Calculated properties

Pb4Hf3TiO12 (Pm), gap: own, wavelength: 589, thickness: 500; r2SCAN with independent particles and r2SCANh's gap, where absorption reaches 1 per μm (remark: by direct transitions alone, 0.13 eV above the indirect gap); photon energy at which the absorption coefficient reaches 1 μm⁻¹ 4.10 eV
trigonal Ti2V4O9 (P-3c1, trigonal); r2SCAN+U with independent particles and r2SCAN+U's gap, where absorption reaches 1 per μm; photon energy at which the absorption coefficient reaches 1 μm⁻¹ 0.99 eV
tetragonal Cd4BeS5 (I-4, tetragonal), gap: HSE06, wavelength: 589, thickness: 30; r2SCAN with independent particles and HSE06's gap, where absorption reaches 1 per μm; photon energy at which the absorption coefficient reaches 1 μm⁻¹ 2.67 eV
LaCuOTe (P4/nmm); r2SCAN with independent particles and HSE06's gap, where absorption reaches 1 per μm; photon energy at which the absorption coefficient reaches 1 μm⁻¹ 2.38 eV
Cd3Te2S (P3m1); r2SCAN with independent particles and HSE06's gap, where absorption reaches 1 per μm; photon energy at which the absorption coefficient reaches 1 μm⁻¹ 1.14 eV
monoclinic CdGa4As4S (Cm, monoclinic), gap: own, wavelength: 589, thickness: 500; r2SCAN with independent particles and r2SCANh's gap, where absorption reaches 1 per μm; photon energy at which the absorption coefficient reaches 1 μm⁻¹ 1.61 eV
hexagonal ZnMoN2 (P6_3mc, hexagonal), gap: own, wavelength: 589, thickness: 500; r2SCAN with independent particles and r2SCANh's gap, where absorption reaches 1 per μm (remark: by direct transitions alone, 1.49 eV above the indirect gap); photon energy at which the absorption coefficient reaches 1 μm⁻¹ 2.05 eV
wolframite-type MgWO4 (P2/c), gap: HSE06, wavelength: 1000, thickness: 500; r2SCAN with independent particles and HSE06's gap, where absorption reaches 1 per μm (remark: by direct transitions alone, 0.09 eV above the indirect gap); photon energy at which the absorption coefficient reaches 1 μm⁻¹ 5.05 eV
Rb4V2O7 (C2/m); r2SCAN+U with independent particles and r2SCAN+U's gap, where absorption reaches 1 per μm (remark: by direct transitions alone, 0.04 eV above the indirect gap); photon energy at which the absorption coefficient reaches 1 μm⁻¹ 3.98 eV
cubic antiperovskite Ca3BiN, gap: own, wavelength: 589, thickness: 500; r2SCAN with independent particles and r2SCANh's gap, where absorption reaches 1 per μm; photon energy at which the absorption coefficient reaches 1 μm⁻¹ 1.20 eV
orthorhombic Gd4Mo4O11 (Pbam, orthorhombic); r2SCAN+U with independent particles and r2SCAN+U's gap, where absorption reaches 1 per μm (remark: by direct transitions alone, 0.30 eV above the indirect gap); photon energy at which the absorption coefficient reaches 1 μm⁻¹ 1.78 eV
monoclinic Cd3Te2Se (Cc, monoclinic); r2SCAN with independent particles and HSE06's gap, where absorption reaches 1 per μm; photon energy at which the absorption coefficient reaches 1 μm⁻¹ 1.52 eV
monoclinic ZrO2 (P21/c), gap: HSE06, wavelength: 589, thickness: 500; r2SCAN with independent particles and HSE06's gap, where absorption reaches 1 per μm (remark: by direct transitions alone, 0.06 eV above the indirect gap); photon energy at which the absorption coefficient reaches 1 μm⁻¹ 5.34 eV
tetragonal Ba8Y4CuW3O24 (I4/mmm, tetragonal); r2SCAN+U with independent particles and r2SCAN+U's gap, where absorption reaches 1 per μm (remark: by direct transitions alone, 1.09 eV above the indirect gap); photon energy at which the absorption coefficient reaches 1 μm⁻¹ 2.56 eV
tetragonal zirconium orthosilicate (I4_1/amd, tetragonal), gap: HSE06, wavelength: 589, thickness: 500; r2SCAN with independent particles and HSE06's gap, where absorption reaches 1 per μm (remark: by direct transitions alone, 0.32 eV above the indirect gap); photon energy at which the absorption coefficient reaches 1 μm⁻¹ 6.77 eV
dolomite-type CaSn(BO3)2; r2SCAN with independent particles and HSE06's gap, where absorption reaches 1 per μm (remark: by direct transitions alone, 0.40 eV above the indirect gap); photon energy at which the absorption coefficient reaches 1 μm⁻¹ 6.31 eV